optB86b-vdW gives Pb6S5 (C2/m) an atomic volume of 27 Å³/atom. r2SCAN gives gallium antimonide an atomic volume of 29 Å³/atom. r2SCAN+rVV10 predicts that MgGa2SiN4 (Pmn21) has an atomic volume of 11 Å³/atom. r2SCAN predicts that TiV2C3 (titanium vanadium carbide) (P-3m1) has an atomic volume of 9 Å³/atom.